DFT results

At the HISS level, a ZrHf3C2N2(11-20) slab (R3m) (film 8.1 angstroms in thickness) (remark: doubtful: it includes the strain energy of another functional's geometry) shows a surface energy of 3.6 J/m².

According to BEEF-vdW, a NiIr2O6(100) slab (P42/mnm) (film 6.6 angstroms in thickness) (remark: doubtful: it includes the strain energy of another functional's geometry) has a surface energy of 1.5 J/m².

According to HSE06+D3(BJ), Cl_S (site 3 of 5) in NbHf4S10 (C2/m) (1-in-30 replacement) (remark: doubtful: the cells may differ in a second way, such as a distortion that only some of them made, so their differences needn't come from the stated change) has a density of states within about 0.4 eV of the Fermi level of 0.089 states/eV per atom.

According to r2SCAN+D3(BJ), V3HfN4 (Pm-3m) (remark: doubtful: the cell and its end members may not have kept one structure) has an energy of mixing from HfN and VN in the Fm-3m structure of 72.01 meV/atom.